[r2SCAN ΔSCF] CuAu-type InGaAs₂, substitutional beryllium impurity at the gallium site complexed with a substitutional silicon impurity at the indium site (Be_Ga–Si_In), In and Ga in alternate (001) planes (the real alloy is mostly random), charge 0, atom: As with 1 Si at 2.40 Å, 1 Be at 2.41 Å, 1 Ga at 2.53 Å and 1 In at 2.65 Å, 2.4 Å from the defect (remark: such values missed their lab check; one k-point can split like atoms by about 0.3 eV): As 3d BE shift vs. pristine crystal = 0.23 eV, initial-state As 3d binding-energy shift with respect to the pristine crystal = 0.18 eV, final-state contribution to the As 3d core-level shift relative to the perfect crystal = 0.05 eV
[PBEsol ΔSCF on r2SCAN geometries] zinc-blende GaAs (space group F-43m), Os on Ga's site, charge +1, atom: As with 1 Os at 2.37 Å and 3 Ga at 2.50 Å, 2.4 Å from the defect (remark: such values missed their lab check; one k-point can split like atoms by about 0.3 eV): As 3d BE shift vs. pristine crystal = 0.30 eV